DFT results

When Mg3Pd4Zn2 (P-3m1) is calculated with PET-MAD-S 1.6 (machine-learned potential), the lowest zone-center optical phonon frequency (negative if imaginary) is 69.98 1/cm. When cubic TiCu2Zn (Fm-3m, No. 225) is calculated with WC (remark: doubtful: it includes the strain energy of another functional's geometry), the ΔEf is -0.2 eV per atom. When orthorhombic Sc2Pd2CuAu (Amm2, No. 38) (keeping the Sc2Pd2AgAu lattice) is calculated with HSE12s, the density of states within about 0.2 eV of the Fermi energy is 0.491 states/eV per atom. When monoclinic CsRbThBaS4 (P2/m, No. 10) is calculated with DFT-r2SCAN, the ΔEf is -2.1 eV per atom. When tetragonal Cu2MnSiSe4 (I-42m, No. 121) (+1.6% equibiaxial strain in (001)) is calculated with DFT-PBEsol (remark: doubtful: the gap is so narrow that the bands may be crossed or inverted), the calculated electronic band gap is 0.1 eV. When Be2C3 (Pnnm) (+2.4% uniaxial strain along [010]) is calculated with DFT-r2SCAN, the mean atomic volume is 8 A^3/atom. When tetragonal Hf2NbSb (P4/mmm, No. 123) is calculated with rVV10, the mean atomic volume is 21 A^3/atom. We ran B3LYP+SOC on MgHg4Se5 (R3m) and found that its mean atomic volume is 30 A^3/atom. We ran DFT-r2SCAN on monoclinic AgZnVS2O2 (C2, No. 5) and found that its hole effective mass mh* harmonically averaged over directions is 0.771 m_0, its GH is 14.40 GPa, its modulus of elasticity (Hill average) is 36.98 GPa, its highest Gamma-point phonon wavenumber of the calculated cell is 834.9 1/cm, its energy relative to the composition-weighted average of AgZnVO4 and AgZnVS4 in their I-4 forms is -10.89 meV/atom and its Poisson's ratio (Hill) is 0.284. We ran DFT-HSE06 on wurtzite BP (P63mc, No. 186) and found that its lowest zone-center optical phonon frequency (negative if imaginary) is 222.9 1/cm. We ran TM on monoclinic Sc6As3TeSe2 (C2/m, No. 12) and found that its mean atomic volume is 21 A^3/atom. When hexagonal Zr4SnPN2 (P-6m2, No. 187) is calculated with HISS, the mean atomic volume is 16 A^3/atom. We ran DFT-PBEsol on tetragonal Li2BaTiO4 (I-42m, No. 121) and found that its single-crystal elastic constant C13 is 49.82 GPa, its single-crystal elastic constant C33 is 120.0 GPa, its single-crystal elastic constant C44 is 24.38 GPa, its Poisson's ratio (Hill) is 0.321, its polycrystalline longitudinal sound velocity is 5.442 km s⁻¹ and its speed of sound (shear waves, polycrystal) is 2.793 km s⁻¹. We ran PET-OMat-S (machine-learned potential) on tetragonal V3W2 (I4/mmm, No. 139) and found that its mean atomic volume is 14 A^3/atom. When hexagonal SrSn5 (P6/mmm, No. 191) is calculated with DFT-PBEsol, the lowest zone-center optical phonon frequency (negative if imaginary) is 38.84 1/cm. When rhombohedral Al5As2P3 (R3m, No. 160) (+0.75% equibiaxial strain in (0001)) is calculated with r²SCAN+D4, the calculated direct band gap is 2.653 eV. When Mg3Pt2In (P4/mmm) is calculated with DFT-HSE06, the mean atomic volume is 18 A^3/atom. We ran DFT-PBEsol on trigonal Ag2InAlO4 (P-3m1, No. 164) and found that its lowest zone-center optical phonon frequency (negative if imaginary) is 33.75 1/cm, its average ε∞ is 5.859 and its long-wavelength refractive index n∞ averaged over polarisation directions is 2.421. When tetragonal SrGeSSe (P4/mmm, No. 123) is calculated with DFT-r2SCAN, the ΔEf is -1.1 eV per atom. When orthorhombic TaMo3Ru4Au4 (Imm2, No. 44) is calculated with DFT-PBEsol (remark: doubtful: the cell and its end members may not have kept one structure), the energy relative to the composition-weighted average of TaRuAu and MoRuAu in their I4mm forms is 5.259 meV/atom. We ran DFT (LDA) on rock-salt CaO (Fm-3m, No. 225) (applied [110]–[001] shear of +3%) and found that its calculated direct band gap is 3.801 eV. In the lab, unstrained CaO (NaCl type, Fm-3m) shows a smallest direct gap of 6.88 eV (single crystal, 2 K, direct gap at X point). We ran DD-r²SCANH on trigonal PbAg2Se2 (P-3m1, No. 164) and found that its calculated direct band gap is 0.990 eV. We ran r²SCAN+rVV10 on WNbAl10 (P312) and found that its ΔEf is -0.2 eV per atom. We ran DFT-PBEsol on AlScIn2N4 (R-3m) and found that its bulk modulus is 204 GPa.